{"formula": "cubic SiC", "sg": "F4̄3m, No. 216", "case": "intrinsic SF on (111), under 3% tensile strain along the plane's normal, counting the work against that constant stress", "xc": "r2SCAN", "remark": "not checked against measurements", "fault energy per unit area [mJ/m²]": -9.5}
{"formula": "cubic Al", "sg": "Fm3̄m, No. 225", "case": "(111) coherent twin boundary, under 2% tensile biaxial strain in the plane", "xc": "RPBE on r2SCAN geometries", "remark": "not checked against measurements", "fault energy per unit area [mJ/m²]": 56.6}
{"formula": "cubic C", "sg": "Fd3̄m, No. 227", "case": "(111) coherent twin boundary, with 2×10²⁰ free holes per cm³", "xc": "PBEsol on r2SCAN geometries", "remark": "not checked against measurements", "fault energy per unit area [mJ/m²]": 97.5}
{"formula": "tetragonal TiAl", "sg": "P4/mmm, No. 123", "case": "(111) coherent twin boundary, under 3% tensile strain along the plane's normal, counting the work against that constant stress", "xc": "r2SCAN", "remark": "not checked against measurements; a lower, probably false magnetic state was set aside", "fault energy per unit area [mJ/m²]": 95.7}
{"formula": "cubic GaN", "sg": "F4̄3m, No. 216", "case": "(111) nanotwin three interplanar spacings thick, both faces together", "xc": "PBEsol on r2SCAN geometries", "remark": "not checked against measurements", "fault energy per unit area [mJ/m²]": -47.7}
{"formula": "cubic Ru", "sg": "Fm3̄m, No. 225", "case": "embedded four-layer slab with hexagonal stacking on (111), both faces together", "xc": "PBEsol on r2SCAN geometries", "remark": "not checked against measurements", "fault energy per unit area [mJ/m²]": -1127}
{"formula": "BAs", "sg": "F-43m", "case": "shifted antiphase boundary on (110)", "xc": "PBEsol on r2SCAN geometries", "remark": "not checked against measurements", "fault energy per unit area [mJ/m²]": 1489}
{"formula": "cubic GaAs", "sg": "F4̄3m, No. 216", "case": "intrinsic SF on (111), under 3% compressive strain along the plane's normal, counting the work against that constant stress", "xc": "HSE06 on r2SCAN geometries", "remark": "not checked against measurements", "fault energy per unit area [mJ/m²]": 62.0}
{"formula": "cubic NbC", "sg": "Fm3̄m, No. 225", "case": "(111) CTB centred on an anion layer", "xc": "LDA on r2SCAN geometries", "remark": "not checked against measurements", "fault energy per unit area [mJ/m²]": 749}
{"formula": "cubic InSb", "sg": "F4̄3m, No. 216", "case": "intrinsic SF on (111)", "xc": "HSE06 on r2SCAN geometries", "remark": "the cell has little or no gap", "fault energy per unit area [mJ/m²]": 31.6}
{"formula": "cubic BeSe", "sg": "F4̄3m, No. 216", "case": "intrinsic SF on (111)", "xc": "r2SCAN", "fault energy per unit area [mJ/m²]": 38.7, "unrelaxed fault energy [mJ/m²]": 40.7}
{"formula": "hexagonal BeO", "sg": "P6₃mc, No. 186", "case": "(0001) I2 intrinsic stacking fault, under 3% compressive strain along the plane's normal, counting the work against that constant stress", "xc": "PBEsol on r2SCAN geometries", "remark": "not checked against measurements", "fault energy per unit area [mJ/m²]": 95.4}
{"formula": "cubic InAs", "sg": "F4̄3m, No. 216", "case": "(110) antiphase domain boundary with a lateral shift, after sliding sideways from the ideal structure", "xc": "LDA on r2SCAN geometries", "remark": "not checked against measurements", "fault energy per unit area [mJ/m²]": 520}